Simulation summary

According to HSE, orthorhombic GaZn2La3 (space group Cmmm, orthorhombic) (remark: doubtful: it includes the strain energy of another functional's geometry) has an E_form of -0.44 eV/atom.
At the r²SCAN level, orthorhombic Zn6HgMgS4Se4 (space group Fmm2, orthorhombic) shows an E_form of -0.90 eV/atom.
At the GGA-PBEsol level, rhombohedral MoMnSc2O6 (space group R3, rhombohedral) (remark: doubtful) shows an E_form of -2.61 eV/atom.
According to SCAN+rVV10, Hg2Zn6S6TeSe (space group Pm) (remark: doubtful: it includes the strain energy of another functional's geometry) has an E_form of -0.66 eV/atom.
At the r2SCAN+D3(BJ) level, orthorhombic InAuTe2 (space group Pccm, orthorhombic) shows an E_form of -0.27 eV/atom.
At the HSE level, MgZr2 (space group C2/m) (remark: doubtful: it includes the strain energy of another functional's geometry) shows an E_form of 0.02 eV/atom.
According to DFT-LDA, trigonal AlGaInAs3 (space group P3m1, trigonal) (remark: doubtful: it includes the strain energy of another functional's geometry) has an E_form of -0.30 eV/atom.
At the rev-vdW-DF2 level, hexagonal GaZr3Hf3Sb2 (space group P-62m, hexagonal) (remark: doubtful: it includes the strain energy of another functional's geometry) shows an E_form of -0.61 eV/atom.